DFT results

1. chalcopyrite ZnGeP2 in I-42d, -1% biaxial strain in the (001) plane: r²SCAN strain normal to the (001) plane 0.874 %
2. Au2AlAsS4 in P1: r²SCAN (remark: doubtful: it relaxed to a cell whose proportions differ from the given one's by over 8%) mean electron effective mass 1.77 electron masses
3. rhombohedral BiAlO3 in R3c: r²SCAN volume 11.1 Å³ per atom
4. KLiCdTe2 in I-4m2: N12-SX mean electron effective mass 0.18 electron masses
5. CsN2 in I4/mmm: rev-vdW-DF2 calculated band gap 0.00 eV
6. CsRbNa2Ti2O6 in Amm2: GGA-PBEsol volume 15.2 Å³ per atom
7. PtNO2F6 in Cmmm, at a pressure of 4.5 GPa: LDA (remark: doubtful: the run may have ended in a false, metastable or unconverged electronic or spin state) volume 10.4 Å³ per atom
8. Cu2PbS2Se in Imm2: PET-MAD-S 1.6 (machine-learned potential) bulk modulus 63 GPa